formula & space group & system & method & upper cut-off frequency enclosing 50% of the integrated spectral thermal conductivity κ(ω) [cm⁻¹] & upper cut-off frequency enclosing 90% of the integrated spectral thermal conductivity κ(ω) [cm⁻¹] \\
\hline
La$_{3}$In$_{2}$Ga$_{3}$O$_{12}$ & #230 & at 600 K & DFT-r2SCAN & 44 & 120 \\
Ca5Sn2P6 & Pbam & at 600 K & DFT-r2SCAN & 52 & 146 \\
rocksalt MgS & #225 & at 600 K & DFT-r2SCAN & 137 & 250 \\
Ba3LaYS6 & R-3c & at 600 K & r2SCAN+rVV10 & 37 & 135 \\